orthorhombic Ti3Mo13 (Amm2), neutral Mo vacancy defect (site 4 of 7), supercell of 32 atoms by DFT-PBEsol -> density of electronic states g(E) within roughly 0.4 eV on either side of the Fermi level 0.757 states/eV per atom
(101)-oriented tetragonal K2MnCl4Br2 surface (I4/mmm), 5.7 Å thick film by DFT-HSE06 -> calculated bandgap 1.74 eV
(110)-oriented cubic Rb3CrH6 surface (Fm-3m), 12.3 Å thick film by DFT-HSE06 -> magnetization M 0.30 Bohr magnetons per atom
orthorhombic NbCo3Ni3Al (Amm2), Ga on the Al site, substitution level 1/4 by DFT-HSE06 (remark: doubtful) -> ΔE_sub 0.53 eV
RbKC2 (Pnma), (010) surface, 14.3 Å film by DFT-PBEsol -> electron affinity (EA) 0.77 eV
(10-10)-oriented hexagonal Na3Sr3Sb2Bi surface (P-62m), 7.1 Å thick film by HSEsol+SOC -> electron affinity (EA) 2.58 eV
monoclinic ordered Be2Hf0.5Zr0.5 (C2/m) by PET-OMAD-S (machine-learned potential) -> mixing enthalpy with respect to P6/mmm Be2Hf and P6/mmm Be2Zr 0.898 meV atom⁻¹
rhombohedral AgTlO2 (R-3m), Au on the Ag site, 25% Au substitution by DFT-PBEsol -> density of electronic states g(E) within roughly 0.4 eV on either side of the Fermi level 0.290 states/eV per atom
triclinic VP2O7 (P1), neutral O vacancy defect (site 2 of 4), 40-atom supercell, referenced to the pure elements by DFT-r2SCAN -> E_form 4.18 eV
Zr3Zn3N (Fd-3m), Sn substituting for Zn (6-fold site), 1 in 12 by TM -> density of electronic states g(E) within roughly 0.4 eV on either side of the Fermi level 0.623 states/eV per atom
(11-20)-oriented trigonal PtNi3Cu2Al4 surface (P3m1), 6.0 Å thick film by DFT-PBEsol -> surface energy per unit area 1.70 J m⁻²
monoclinic KLaGeSe4 (P21) by DFT-r2SCAN -> calculated widest band gap in the vicinity of the Fermi level 2.111 eV, calculated energy gap between occupied and unoccupied states 2.111 eV
orthorhombic Sc2SSe2 (Immm) by DFT-HSE06 -> calculated widest band gap in the vicinity of the Fermi level 1.253 eV, calculated energy gap between occupied and unoccupied states 1.253 eV
(010)-oriented orthorhombic Hf2WTiO8 surface (Cmm2), 10.1 Å thick film by DFT-HSE06 -> magnetization M 0.11 Bohr magnetons per atom
(11-20)-oriented rhombohedral SrNiCu2 surface (R3m), 4.1 Å thick film by MS1 (remark: doubtful: it includes the strain energy of another functional's geometry) -> surface energy per unit area 1.11 J m⁻²
(110)-oriented tetragonal MgPd8 surface (I4/mmm), 11.7 Å thick film by DFT (LDA) (remark: doubtful: it includes the strain energy of another functional's geometry) -> surface energy per unit area 2.06 J m⁻²
cubic Li2NiIn (F-43m), Co on the Ni site, 25% Co substitution by DFT-r2SCAN (remark: doubtful) -> change in average atomic volume 1.340 %
(100)-oriented tetragonal ScPt2Zn surface (I-4m2), 5.7 Å thick film by SCAN+rVV10 -> work function 4.56 eV
(100)-oriented tetragonal FeCo3 surface (I4/mmm), 7.0 Å thick film by DFT-HSE06 -> magnetization M 2.16 Bohr magnetons per atom
orthorhombic Hg2Zn5Se7 (Imm2), neutral Se vacancy defect (site 2 of 4), supercell of 28 atoms by DFT-r2SCAN -> calculated widest band gap in the vicinity of the Fermi level 1.185 eV, calculated energy gap between occupied and unoccupied states 1.185 eV
hexagonal Ti2Sn (P63/mmc), Si on the Sn site, substitution level 1/12 by r²SCAN+D3(BJ)+SOC -> ΔE_sub -0.60 eV
Mg2Pt4AlSi3 (P-4m2), neutral Al vacancy, 40-atom cell, from the pure elements by DFT-PBEsol -> E_form 1.53 eV
orthorhombic VPt2Ni (F222) by DFT-r2SCAN -> unit-cell parameter a 5.268 Å, b lattice parameter 5.269 Å, cell length c 7.762 Å, crystallographic density Dx 15.41 g/cm³, mean NN distance 2.634 Å, mean V–neighbor distance (12 nearest neighbors) 2.671 Å
(11-20)-oriented rhombohedral ZnGaAsS surface (R3m), 13.7 Å thick film by DFT-PBEsol -> electron affinity (EA) 3.85 eV
rhombohedral Ge4C (R-3m), As on the Ge site (site 3 of 4), substitution level 1/24 by DFT-PBEsol -> density of electronic states g(E) within roughly 0.4 eV on either side of the Fermi level 0.161 states/eV per atom
(001)-oriented monoclinic Y4PdNi surface (C2/c), 7.7 Å thick film by DFT-HSE06 -> calculated bandgap 0.00 eV
Ba4BiI5 (Immm), (100) surface, 10.3 Å film by MACE-MPA-0 (machine-learned potential) -> surface energy per unit area 0.28 J m⁻²
(100)-oriented tetragonal Hf3Al2 surface (P42/mnm), 3.7 Å thick film by DFT-r2SCAN -> density of electronic states g(E) within roughly 0.2 eV on either side of the Fermi level 1.149 states/eV per atom
monoclinic ordered GeS0.125Se0.875 (Pm), Ga on the Ge site (site 4 of 6), 6.25% Ga substitution by optB88-vdW -> calculated widest band gap in the vicinity of the Fermi level 0.781 eV, calculated energy gap between occupied and unoccupied states 0.000 eV
tetragonal LiCaUF8 (I-4) by TM -> maximum local spin moment 1.010 μ_B
HP3-silicon(IV) sulfide, Se on the Si site, substitution level 1/8 by DFT-HSE06 -> calculated energy gap between occupied and unoccupied states 1.455 eV
ordered Zr0.75Ti0.25S2, neutral S vacancy defect (next to 1 Ti and 2 Zr) in a sheet, supercell of 36 atoms by r²SCAN+D3(BJ)-ATM -> ionization energy 5.54 eV